First-principles data

Within HSE06 on r²SCAN+rVV10 geometries, Sc-doped polar orthorhombic (Pca2_1) ZrO2 with Sc on 6.25% of cation sites, compensating vacancies on 1.56% and uncompensated vacancies on 1.56% of the O sites (all stresses relaxed to zero, one SQS model Zr30Sc2O62, homogeneous (not domain-wall) switching with polar and spacer layers swapped) (remark: not checked against measurements) is found to have a barrier height for polarization switching of 34.1 meV per formula unit. Within r²SCAN+rVV10, a short-circuited Ru(0001)/Hf0.5Zr0.5O2(111)/Ru(0001) capacitor with a polar Pca2_1 film (6 cation planes thick, ordered alloy, hcp Ru strained to fit the film, abrupt single-domain model, polarization counted from cubic fluorite, with 1/2 O removed and 1/2 F added for each outermost cation at its top interface, polarized toward the top interface, at the interface that the polarization points away from) (remark: not checked against measurements) is found to have an interlayer spacing between the last cation layer of the film and the first electrode layer of 2.88 Å, a Δz_buckling (first electrode layer) of 0.15 Å, a net Bader charge on the half of the electrode adjacent to the interface of 1.32 e/nm², an average Bader charge of the film's outermost O atoms of -1.24 e and a largest outward offset of the film's O from its terminal cation layer of 0.97 Å. a single substitutional In impurity in the surface plane of Rh(110) was studied in BEEF-vdW on rescaled rev-vdW-DF2 geometries (remark: the same calculation in rev-vdW-DF2 missed its lab check on pure metals), where its ΔE_sub (In from InH3(g) − 3/2 H2(g), Rh to Rh(s)) equals -3.82 eV and its seg. energy (ref. like site at depth 5.2 Å, negative favors this site) equals -1.50 eV. The point defect P_{i} in sinoite (disilicon dinitride oxide) was studied in hybrid DFT (HSE06) (remark: a lower state may be missing; the host's gap may be too narrow; this method missed its lab check), where its E(2+/3+) - E_VBM equals 0.72 eV, its E_CBM - E(2+/3+) equals 5.87 eV, its E(+/2+) - E_VBM equals 1.60 eV, its E_CBM - E(+/2+) equals 4.99 eV, its E(0/+) - E_VBM equals 2.73 eV and its donor ionization energy (0/+) equals 3.87 eV. Zr2Ni12P7 (P-6) (r2SCAN-relaxed structure) was studied in LAK + Boltzmann transport with a constant mean free path (remark: not checked against measurements), where its orbital contribution to the transverse MR ratio (3-axis avg., B·λ = 100 T·nm) equals 2.2 %, its orbital contribution to the transverse MR ratio (3-axis avg., B·λ = 1000 T·nm) equals 65 %, its longitudinal Lorentz-force magnetoresistance Δρ/ρ0 (three-axis mean, B × mean free path = 100 T nm) equals 0.63 % and its longitudinal Lorentz-force magnetoresistance Δρ/ρ0 (three-axis mean, B × mean free path = 1000 T nm) equals 13 %. A Zn atom (bonded to 4 O; 3.85 Å from the defect) at an O vacancy holding one H (charge +1; as H on metal; the missing O was bonded to 2 In and 1 Ga; nearest metals Ga at 1.8 Å, In at 2.0 Å, In at 2.4 Å, Zn at 3.2 Å and Zn at 3.3 Å) in amorphous InGaZnO4 quenched at 3 K/ps was studied in HSE06 on r²SCAN geometries (remark: such values missed their lab check; a learned potential made the glass), where its ⁶⁷Zn C_Q equals -10.0 MHz. Within ωB97M-V/SMD//B3LYP-D4, the third transition state in the aqueous cleavage of the Si-Si bond of SiH3-SiH3 (a cluster model of silicon) by HF2⁻ (3 further explicit waters, etchant at 1 mol/L, associative path; at this point: Si-F forms and H transfer) is found to have a central Si atomic charge (IAO) of 1.07 e, an IAO atomic charge on the departing Si atom of -0.30 e and a WBI of the forming Si–F bond of 0.14. Within rev-vdW-DF2, Al(CH3CH(CH2)CH3)2Cp adsorbed on Al-terminated RuAl(100) (remark: this method missed its lab check on binding energies) is found to have a harmonic Gibbs free energy of adsorption at 10 Pa and 200 °C of -0.28 eV, a harmonic Gibbs free energy of adsorption at 10 Pa and 300 °C of 0.05 eV and a harmonic Gibbs free energy of adsorption at 10 Pa and 400 °C of 0.38 eV. Within transition-state theory on ωB97M-V//r²SCAN+rVV10, the reaction [C2H5O]* + Ru(EtCp)2 → EtCp* + [C2H5O]Ru(EtCp) (Ru(EtCp)2 = bis(ethylcyclopentadienyl)ruthenium) at a full inhibitor layer of ethanol (bound by EtOH + OH* → C2H5O* + H2O; 4.7 per nm²) on amorphous Ta2O5 with 4.7 OH per nm² (1.27 nm² cell, gas at 10 Pa) (remark: not checked against measurements; from a constrained structure, not a true saddle; one patch of a glass that a learned potential made; the products lie above the transition state; the slab has a lower form; with estimated vibrations) is found to have an Arrhenius activation energy Ea with the adsorbed state as initial state, T = 250 °C of 2.70 eV, a decadic logarithm of the rate coefficient in s⁻¹ for reaction out of the adsorbed state at 250 °C of -14.0 and a log10 γ (γ = reaction probability per collision) at 250 °C of -26.5. Within hybrid DFT (HSE06), the point defect Cl_{C} in cubic diamond (carbon) (charge -2, spin 1/2, about Cs symmetry, nucleus: C with 4 C at 1.53 to 1.54 Å, 3.73 Å from the atom with the most spin, mean of 2 alike) is found to have an A_iso(¹³C) of 17.1 MHz, a b(¹³C) (where A∥ = a + 2b) of 1.10 MHz, a site spin magnetisation (Voronoi-cell integration) of 0.010 electrons, a net s-electron spin within the atom's projector augmented-wave sphere of 0.002 electrons and a spin-up minus spin-down p occupation in the atom's PAW sphere of 0.005 electrons. Re3N (P-6m2) (r2SCAN structure) was studied in r²SCAN + Boltzmann transport with a constant mean free path (remark: not checked against measurements), where its orbital contribution to the transverse MR ratio (3-axis avg., B·λ = 100 T·nm) equals 0.19 %, its orbital contribution to the transverse MR ratio (3-axis avg., B·λ = 1000 T·nm) equals 8.8 %, its longitudinal Lorentz-force magnetoresistance Δρ/ρ0 (three-axis mean, B × mean free path = 100 T nm) equals 0.049 % and its longitudinal Lorentz-force magnetoresistance Δρ/ρ0 (three-axis mean, B × mean free path = 1000 T nm) equals 2.3 %. Within RPBE ΔSCF on r²SCAN+rVV10 geometries, a Si atom (bonded to O and 3 C) of intact adsorbed SiMe3(OMe) on bare (111)-oriented copper surface (adsorbed at an areal density of 1.14/nm²) (remark: not checked against measurements; the hole is probably overscreened in this small cell) is found to have a core-level Si 2p3/2 binding-energy shift (relative to Si bonded to O and 3 C in gaseous SiMe3(OMe), after adding the adsorbate-free surface's work function) of -0.40 eV. Within HSE06 on r²SCAN+rVV10 geometries, a (111)-stacked superlattice of perovskite-structured SrTiO3 and BaTiO3 (period of 3 + 1 cation planes, relaxed to zero stress) (remark: not checked against measurements) is found to have an energy of formation from the perovskites, 0.75 SrTiO3 + 0.25 BaTiO3 of 26.7 meV per formula unit. the gas-phase dissociative electron attachment e⁻ + Y(tBu)Cl2 → Y(tBu)Cl + Cl⁻ was studied in PBE0-D3(BJ)//ωB97X-D3(BJ) (remark: not checked against measurements), where its 0 K thermochemical limit for the reaction equals 1.79 eV. Within r²SCAN+rVV10, ZrO2 (polar orthorhombic Pca2₁) doped with Co on 6.25% of the cation sublattice and charge-balanced by vacancies on 3.12% of O sites (unstressed, disorder represented by a single Zr30Co2O62 quasirandom cell) (remark: not checked against measurements) is found to have a lattice parameter a of 5.251 Å, a lattice constant b of 5.055 Å and a unit-cell parameter c of 5.103 Å. Within ωB97M-V//ωB97X-D3(BJ), the gas-phase dissociation HfBr(NMe2) → Hf(NMe2) + Br (remark: not checked against measurements; the spin-orbit correction may lower a closed shell slightly too much) is found to have an energy required to break the bond at T = 0 K of 4.46 eV.